Formula, Space group, Functional, Result
LaCuAu, P-6m2, r2SCAN, La 5d electron count per atom (filled states) 2.2; E_F-referenced center of mass of the occupied La 5d partial DOS -2.52 eV; La 4f electron count per atom (filled states) 0.2; E_F-referenced center of mass of the occupied La 4f partial DOS -2.19 eV; Cu 3d electron count per atom (filled states) 9.7; E_F-referenced center of mass of the occupied Cu 3d partial DOS -2.84 eV
Li2V(AsO4)(CO3), "P2_1/m, No. 11", r2SCAN, V 3d electron count per atom (filled states) 3.1; V 3d-band center vs. VBM (occupied states) -2.39 eV; C 2p electron count per atom (filled states) 1.4; C 2p-band center vs. VBM (occupied states) -7.95 eV; As 4s electron count per atom (filled states) 0.5; As 4s-band center vs. VBM (occupied states) -10.81 eV
Rb2LiGa3F12, "R-3m, No. 166", r2SCAN, Rb 4p electron count per atom (filled states) 6.0; Rb 4p-band center vs. VBM (occupied states) -7.12 eV; Ga 4s electron count per atom (filled states) 0.4; Ga 4s-band center vs. VBM (occupied states) -5.20 eV; Ga 4p electron count per atom (filled states) 0.6; Ga 4p-band center vs. VBM (occupied states) -3.19 eV
Ca2TiNi3As4, "P-4m2, No. 115", r2SCAN, Ti 3d electron count per atom (filled states) 3.0; E_F-referenced center of mass of the occupied Ti 3d partial DOS -2.12 eV; Ni 3d electron count per atom (filled states) 8.9; E_F-referenced center of mass of the occupied Ni 3d partial DOS -2.05 eV; As 4s electron count per atom (filled states) 1.7; E_F-referenced center of mass of the occupied As 4s partial DOS -11.79 eV
lawsonite (CaAl2Si2O7(OH)2·H2O), "Cmcm, No. 63", r2SCAN, Al 3p electron count per atom (filled states) 0.7; Al 3p-band center vs. VBM (occupied states) -4.14 eV; H 1s electron count per atom (filled states) 0.3; H 1s-band center vs. VBM (occupied states) -6.63 eV; Si 3p electron count per atom (filled states) 0.9; Si 3p-band center vs. VBM (occupied states) -4.25 eV
MgIn8Sn2, "C2/m, No. 12", r2SCAN, In 5s electron count per atom (filled states) 1.3; E_F-referenced center of mass of the occupied In 5s partial DOS -4.98 eV; In 5p electron count per atom (filled states) 1.9; E_F-referenced center of mass of the occupied In 5p partial DOS -3.18 eV; Sn 5s electron count per atom (filled states) 1.5; E_F-referenced center of mass of the occupied Sn 5s partial DOS -7.00 eV
YPtCuAl2, "I4mm, No. 107", r2SCAN, Al 3p electron count per atom (filled states) 2.3; E_F-referenced center of mass of the occupied Al 3p partial DOS -3.58 eV
Sc12Ni6Bi, "Im-3, No. 204", r2SCAN, Sc 3d electron count per atom (filled states) 1.9; E_F-referenced center of mass of the occupied Sc 3d partial DOS -1.48 eV; Ni 3d electron count per atom (filled states) 8.9; E_F-referenced center of mass of the occupied Ni 3d partial DOS -2.21 eV; Bi 6s electron count per atom (filled states) 1.7; E_F-referenced center of mass of the occupied Bi 6s partial DOS -11.69 eV
NaPdO(AsO4), "C2/c, No. 15", r2SCAN, Pd 4d electron count per atom (filled states) 7.9; E_F-referenced center of mass of the occupied Pd 4d partial DOS -4.58 eV; As 4s electron count per atom (filled states) 0.6; E_F-referenced center of mass of the occupied As 4s partial DOS -10.55 eV; As 4p electron count per atom (filled states) 1.2; E_F-referenced center of mass of the occupied As 4p partial DOS -6.64 eV
Zr2AlSi3, "Amm2, No. 38", r2SCAN, Zr 4d electron count per atom (filled states) 3.4; E_F-referenced center of mass of the occupied Zr 4d partial DOS -2.39 eV; Al 3p electron count per atom (filled states) 2.0; E_F-referenced center of mass of the occupied Al 3p partial DOS -3.56 eV; Si 3p electron count per atom (filled states) 2.8; E_F-referenced center of mass of the occupied Si 3p partial DOS -3.36 eV
Ba6NiAu3, P21/c, r2SCAN, Ba 5p electron count per atom (filled states) 6.0; E_F-referenced center of mass of the occupied Ba 5p partial DOS -14.29 eV; Ni 3d electron count per atom (filled states) 9.2; E_F-referenced center of mass of the occupied Ni 3d partial DOS -1.44 eV; Au 5d electron count per atom (filled states) 9.9; E_F-referenced center of mass of the occupied Au 5d partial DOS -4.58 eV
LuRu2, "P6_3/mmc, No. 194", r2SCAN, Lu 5d electron count per atom (filled states) 2.1; E_F-referenced center of mass of the occupied Lu 5d partial DOS -2.47 eV; Lu 4f electron count per atom (filled states) 14; E_F-referenced center of mass of the occupied Lu 4f partial DOS -4.37 eV; Ru 4d electron count per atom (filled states) 7.2; E_F-referenced center of mass of the occupied Ru 4d partial DOS -2.66 eV